According to r²SCAN on HSE06 geometries, a substitutional Cl impurity at the C site adjacent to a substitutional Ti impurity at the Si site in 4H-silicon carbide (space group P6₃mc) (4H polytype, charge 0, spin 1/2, on the quasi-cubic site of C and the quasi-cubic site of Si, about Cs symmetry, nucleus: Ti with 4 C at 1.96 to 2.39 Å, 1 Cl at 2.41 Å and 1 Si at 2.64 Å, part of the defect and with the most spin) (remark: the ground state is unsure) has an atomic spin population (Voronoi partitioning) of 0.700 electrons. At the DD-PBE0 on HSE06 geometries level, Lu on Hf's site in HfO2 (space group Pca21) (charge 0, spin 1/2, about C1 symmetry, nucleus: Hf with 7 O at 2.09 to 2.22 Å, 2.12 Å from the atom with the most spin) (remark: a lower, rearranged state exists; the defect's images may have set the spin's place; the electron may be partly the host's own) shows an atomic spin population (Voronoi partitioning) of -0.007 electrons.